Simulation summary

## suspended 6-cation-layer-thick membrane cut parallel to the (010) plane of polar orthorhombic HfO2 (Pmn2_1), 1 adsorbed H2O per face per 26 Å² surface unit cell, indices based on a 3.4 × 5.1 × 3.8 Å unit cell
LDA on r²SCAN+rVV10 geometries results
remark: not checked against measurements
energy with respect to the bulk monoclinic (P21/c) phase and isolated H2O at 0 K: 185.7 meV per cation
ΔE_bulk of the parent phase relative to the m-phase (P21/c): 101.0 meV per cation